Compound, System, Functional, Remark, Result
the gas-phase dissociation NbCl5(AsH3)⁺ (in loosely held pieces) → NbCl4(AsH3) + Cl⁺, -, ωB97M-V//ωB97X-D3(BJ), not checked against measurements; DFT may falsely share the charge between the ion's pieces, ΔE_diss(0 K) 6.57 eV
"Co–Cs pair (neutral atoms, isolated)", "lowest electronic state found, positive if the Cs end is positive", scalar-relativistic r2SCAN, -, μ at 0.7 Å separation -2.80 D; μ at 0.8 Å separation 0.59 D; μ at 0.9 Å separation 2.02 D; μ at 1 Å separation 1.40 D; μ at 1.1 Å separation 0.20 D; μ at 1.2 Å separation -0.43 D